{"compound": "Zn3Al4Ga", "space_group": "R-3m", "system": "+2.4% shear strain between [1-100] and [11-20]", "method": "DFT-r2SCAN", "DOS within ~0.2 eV of EF [states/eV per atom]": 0.328, "ΔE vs. the undeformed cell [meV/atom]": 0.551, "shearing stress [GPa]": 0.511}
{"compound": "PtTa₂Te₆", "space_group": "No. 12", "system": "under 1 GPa pressure", "method": "r2SCAN+D3(BJ)", "DOS within ~0.2 eV of EF [states/eV per atom]": 0.412}
{"compound": "Ta5RuGe2", "space_group": "P-4m2", "method": "DFT-PBEsol", "DOS within ~0.2 eV of EF [states/eV per atom]": 0.424, "Hill shear modulus [GPa]": 108.7, "Young's modulus (Voigt–Reuss–Hill average) [GPa]": 279.7, "elastic stiffness coefficient c11 [GPa]": 387.9, "elastic stiffness coefficient c12 [GPa]": 127.3, "elastic stiffness coefficient c13 [GPa]": 121.4}
{"compound": "LuZrN₂", "space_group": "No. 123", "method": "AM05", "DOS within ~0.2 eV of EF [states/eV per atom]": 0.215, "Fermi-surface average of vF [10⁵ m/s]": 9.307, "Hill shear modulus [GPa]": 172.1, "Young's modulus (Voigt–Reuss–Hill average) [GPa]": 412.3, "elastic stiffness coefficient c11 [GPa]": 445.3, "elastic stiffness coefficient c12 [GPa]": 146.2}
{"compound": "Hf₃Ge₂", "space_group": "No. 127", "system": "sheared by +4.5% between the [001] and [110] axes", "method": "HSE03+SOC", "DOS within ~0.2 eV of EF [states/eV per atom]": 0.541}
{"compound": "TiCrIrZn", "space_group": "F-43m", "system": "-2% uniaxial strain along [001]", "method": "rSCAN", "DOS within ~0.2 eV of EF [states/eV per atom]": 0.098, "spin polarization near EF [%]": 45.37, "highest spin magnetic moment among all atomic sites [μB]": 2.943}
{"compound": "In₄C₃", "space_group": "No. 166", "method": "DFT-r2SCAN", "DOS within ~0.2 eV of EF [states/eV per atom]": 0.026, "Hill shear modulus [GPa]": 59.65, "Young's modulus (Voigt–Reuss–Hill average) [GPa]": 151.1, "elastic stiffness coefficient c11 [GPa]": 207.0, "elastic stiffness coefficient c12 [GPa]": 91.12, "elastic stiffness coefficient c13 [GPa]": 54.82}
{"compound": "Pd₃Ga₂", "space_group": "No. 164", "method": "DFT-PBEsol", "DOS within ~0.2 eV of EF [states/eV per atom]": 0.496}
{"compound": "RePt₂SSe₅", "space_group": "No. 156", "method": "DFT-PBEsol", "DOS within ~0.2 eV of EF [states/eV per atom]": 0.422, "spin polarization near EF [%]": 57.19, "highest spin magnetic moment among all atomic sites [μB]": 1.081}
{"compound": "ZrLiGe", "space_group": "I4/mmm", "method": "DFT-r2SCAN", "DOS within ~0.2 eV of EF [states/eV per atom]": 0.360}
{"compound": "HfPd", "space_group": "No. 129", "system": "+3% biaxial strain parallel to (110)", "method": "r2SCAN+rVV10", "DOS within ~0.2 eV of EF [states/eV per atom]": 0.865, "Fermi-surface average of vF [10⁵ m/s]": 2.346}
{"compound": "Hf2Ti2IrCu", "space_group": "P4/mmm", "method": "DFT-PBEsol", "DOS within ~0.2 eV of EF [states/eV per atom]": 0.476}